Calculated properties

At the hybrid DFT (HSE06) level, Ti3Ru3Ir2RhAl3 (Imm2) shows a formation energy referenced to the F-43m phases of TiRuRhAl and TiRuIrAl of 0.459 meV per atom.